First-principles data

1. C16H24Cl2N2O4 (space group P-1), +1% biaxial strain in the (001) plane: HSE06+D3 theoretical band gap 2.59 eV
2. 1T-Sc2CCl2: HSE06+D3(BJ) electron effective mass 0.55 electron masses
3. HfZr7C4O (space group R3m): GGA-PBEsol density of states within about 0.4 eV of the Fermi level 0.407 states/eV per atom, shear modulus (Hill average) 90.84 GPa, Young's modulus (Hill average) 229.5 GPa, elastic constant C11 327.2 GPa, elastic constant C12 89.70 GPa, elastic constant C13 88.76 GPa
4. Lu2CCl2 (space group R-3m), at 2 GPa: r²SCAN+D3(BJ) (remark: doubtful) electron effective mass 0.49 electron masses
5. Si3CoPt4 (space group C2/m), on the lattice of Fe3CoPt4: GGA-PBEsol mean distance to the nearest neighbour 2.414 Å, mean distance from the Si site to its 12 nearest neighbours 2.689 Å
6. Hf3C2N (space group P-3m1): PBEsol+D3(BJ)-ATM theoretical band gap 0.00 eV
7. CrIrPd6 (space group P4/mmm): GGA-PBEsol (remark: doubtful) density 12.81 g/cm³, mean distance to the nearest neighbour 2.712 Å, lattice constant a 5.430 Å, lattice constant c 3.881 Å, mean distance from the Ir site to its 12 nearest neighbours 2.727 Å
8. NbTiMoCo (space group P4mm): r²SCAN density of states within about 0.2 eV of the Fermi level 0.779 states/eV per atom, mean Fermi velocity 2.428 10⁵ m/s
9. ordered Cs2AuP0.5Sb0.5 (space group Amm2): r²SCAN theoretical smallest direct gap 1.384 eV
10. ordered Mg0.25Cd0.25Zn0.5O (space group Pm), +2% biaxial strain in the (010) plane: r²SCAN theoretical band gap 1.17 eV
11. AsFBr2 (space group Cm): r²SCAN+D3(BJ) (remark: doubtful) electron effective mass 1.00 electron masses
12. C3H3N7O3 (space group P-1): HSE06+D3 electron effective mass 7.77 electron masses
13. Nb2WVO8 (space group Cmmm): r²SCAN (remark: not the ground state) magnetic moment 0.24 μB per atom
14. CaLaPd2As2 (space group P-3m1), on the lattice of BaLaPd2As2: GGA-PBEsol density of states within about 0.2 eV of the Fermi level 0.249 states/eV per atom
15. ordered Cs0.5Na2.5As (space group Immm): BEEF-vdW theoretical band gap 0.00 eV
16. Cu2Ni2TeO6 (space group C2/m): SOGGA magnetic moment 0.36 μB per atom
17. YNi4Cd (space group F-43m): LDA (remark: doubtful: it includes the strain energy of another functional's geometry) formation energy -0.36 eV per atom
18. rock-salt lanthanum nitride, at 3 GPa: HSE06 theoretical band gap 0.64 eV
19. Cd3S2Te (space group Cm), Cm order: Stillinger-Weber (force field) volume 27.6 Å³ per atom
20. CrPt6Cu (space group P4/mmm), P4/mmm order with 33% unlike pairs: MACE-MPA-0 (machine-learned potential) volume 14.9 Å³ per atom
21. Zr2N2Te (space group P6_3/mmc): PET-OMAD-S (machine-learned potential) shear modulus (Hill average) 67.48 GPa, Young's modulus (Hill average) 173.8 GPa, elastic constant C11 232.5 GPa, elastic constant C12 117.6 GPa, elastic constant C13 79.90 GPa, elastic constant C33 215.4 GPa
22. Sn3Cd3S2Te4 (space group Pm): MACE-MPA-0 (machine-learned potential) lowest optical phonon at the zone centre (negative if imaginary) -42.10 cm⁻¹
23. Ta3SnSi (space group Cmmm): HSE06 theoretical band gap 0.00 eV
24. Zr2NiS4 (space group Cm), -1.5% uniaxial strain along [010]: SevenNet-0 (machine-learned potential) volume 19.4 Å³ per atom